Calculated properties

O vacancy in amorphous In–Zn–O with a cation ratio In:Zn of 1:2, mean over sites, E$_F$ = E$_{CBM}$, vs. ½O$_2$ / HISS (remark: a learned potential made the glass; not checked against measurements; some of its traps are shallow in r2SCAN, and may ionise in a larger cell) / E$_f$ (q = 0): 3.58 eV
first transition state in the aqueous cleavage of the Zn-O bond of Zn(OH)(H2O)2-OZn(OH)(H2O)2 (a cluster model of an oxide of In, Ga, Zn or Sn, such as IGZO or ITO) by HO2⁻ (keeping its O-O bond), 3 further explicit waters, etchant at 1 mol/L, a path on which the metal first binds the new group; at this point: Zn-O forms and H transfer / B3LYP-D4/C-PCM / Zn–O distance to the leaving group: 2.052 Å / imag. freq. (abs. value): 642 cm⁻¹ / length of the partially formed Zn-O bond: 2.351 Å / angle between the forming bond and the leaving-group bond: 77 °
D019 MoIr$_3$, r2SCAN-optimized geometry / LAK / ρ₀λ product along a (constant mean free path approximation): 9.76 ×10⁻¹⁶ Ω m² / ρ₀λ product along c (constant mean free path approximation): 8.56 ×10⁻¹⁶ Ω m² / resistivity times electron mean free path (same λ for all states, from the directional mean of the conductivity): 9.32 ×10⁻¹⁶ Ω m²
interstitial oxygen near the interface between amorphous Al$_2$O$_3$ and the underlying amorphous InGaZnO$_4$, 2.3 Å into the amorphous Al2O3 from interface 1, bonded to 1 Al + 1 In + 1 O at charge +1, bonded to 2 Al + 1 In at charge -2 / r2SCAN (remark: one site in one model; a metastable level in HSE06; the glass itself may hold the carrier; includes a wider rearrangement of the stack; the defect moves or rebonds away from this site; not converged with the cell's size; the same calculation in HSE06 missed its lab check) / thermodynamic charge-state transition energy (0/-1) measured from the valence band top of amorphous InGaZnO$_4$: 0.67 eV / thermodynamic charge-state transition energy (-1/-2) measured from the valence band top of amorphous InGaZnO$_4$: 0.77 eV
amorphous In-Ga-Zn oxide (In:Ga:Zn = 2:2:1), O atom (bonded to 2 In and 2 Zn; 2.95 Å from the defect) at interstitial H (charge +1; as a hydroxyl; nearest metals Ga at 2.3 Å, Ga at 2.5 Å, Ga at 2.5 Å, In at 2.6 Å and Zn at 3.0 Å) / LAK on r2SCAN geometries (remark: such values missed their lab check; a learned potential made the glass) / ¹⁷O QCC (C_Q): -2.56 MHz
AlN, H interstitial paired with Li replacing Al (H$_{\mathrm{i}}$–Li$_{\mathrm{Al}}$), most stable geometry for each charge state / DD-r2SCAN (remark: the spin is unsure; not checked against measurements) / relaxation volume at charge +1, Fermi level at the top of the valence band: 6.6 Å3 / relaxation volume at charge +1, Fermi level at the bottom of the conduction band: 13.6 Å3 / ∂E^f/∂ε$_{biax}$, (001) plane, tensile ε > 0, q = +1, E$_F$ = VBM: -21 meV/% / strain derivative of the defect formation energy for uniaxial stress along [100] (tensile strain positive), charge state +1, E$_F$ at the VBM, minimum over defect orientations: -9 meV/% / strain coefficient of the formation energy (tension positive) for uniaxial loading along [100] with free lateral relaxation, most positive over orientations, charge +1, Fermi level at E$_V$: -7 meV/%
Ir(CH$_2$CHCH$_2$)* → Ir* + CH$_2$CHCH$_2$* step on aluminum/iridium-terminated IrAl(110) / rev-vdW-DF2 (remark: DFT didn't follow the whole path) / transition-state Ir–C bond length for the bond being broken: 3.07 Å / ν$_{imag}$ of the transition state (magnitude, slab frozen): 93 cm⁻¹ / Q$_{ads}$^TS (Bader, net): -1.40 e / ZPE correction to the forward barrier: -0.08 eV
GaAs, Na replacing Ga (Na$_{\mathrm{Ga}}$), charge state -2, free-carrier scattering neglected, defect concentration 1 × 10²⁰ cm⁻³ / HSE06 (partly with r2SCAN force constants) + T-matrix and Boltzmann transport (remark: the same calculation in r2SCAN missed its lab check on dopants that give free carriers; the defect's scattering is probably a little low) / mean phonon-defect scattering rate τ⁻¹ at 0.5 THz from the force-constant perturbation V$_K$ alone: 0.18 ns⁻¹ / mean phonon-defect scattering rate τ⁻¹ at 1 THz from the force-constant perturbation V$_K$ alone: 8.9 ns⁻¹ / mean phonon-defect scattering rate τ⁻¹ at 1.5 THz from the force-constant perturbation V$_K$ alone: 93 ns⁻¹ / mean phonon-defect scattering rate τ⁻¹ at 2 THz from the force-constant perturbation V$_K$ alone: 100 ns⁻¹ / mean phonon-defect scattering rate τ⁻¹ at 3 THz from the force-constant perturbation V$_K$ alone: 68 ns⁻¹ / mean phonon-defect scattering rate τ⁻¹ at 4 THz from the force-constant perturbation V$_K$ alone: 20 ns⁻¹
P at the (11-21)[1-100] symmetric tilt grain boundary in hcp Ru, substituting for Ru, 2.39 solute atoms per nm² / PBEsol + Landauer transport (remark: the same calculation in r2SCAN missed its lab check on pure metals' clean boundaries; may not be converged) / Δγ$_{GB}$ (specific resistance change from the clean GB): 0.217 fΩ m² / area-specific resistance: 0.615 fΩ m² / mean probability of electron backscattering at the interface: 48.9 % / ballistic Landauer conductance per unit area: 0.7960 ×10¹⁵ S/m²
(10$\bar{1}$0) face of β-Si$_3$N$_4$ with 4.5 × 10¹⁴ NH$_2$/cm² and 4.5 × 10¹⁴ NH/cm², recoil ejection of Si(NH2) from the surface, T = 0 K, supercell area 1.32 nm², one trajectory following a 18.95 eV outward normal recoil of the whole Si(NH$_2$) species, with its Si atom 2.23 Å deeper than the topmost atom and 3 Si–N bonds to the surface / r2SCAN molecular dynamics / pull-back force on Si(NH$_2$) at 65.93 fs: 1.51 eV/Å / pull-back force on Si(NH$_2$) at 79.98 fs: 1.04 eV/Å / pull-back force on Si(NH$_2$) at 96.18 fs: 0.10 eV/Å
low-density non-crystalline InGaZnO$_4$ (mass density 4.75 g/cm³), O atom (bonded to 1 In, 1 Ga and 1 Zn at 1.87 to 2.12 Å), melt-quench model no. 4, without defects / r2SCAN (remark: such values missed their lab check; a learned potential made the glass) / ¹⁷O QCC (C_Q): 4.88 MHz / asymmetry η$_Q$ of the quadrupole coupling tensor: 0.58
initially bare α-Al2O3(0001), after adsorbing 10.2 HF per nm², 1.37 nm² cell / r2SCAN+rVV10 (remark: a rebuilt layer, which a real surface needn't reach) / vacuum-referenced VBM of the slab's upper half: -7.63 eV / lowest unoccupied eigenvalue of the upper half of the slab, aligned to the vacuum level: -1.78 eV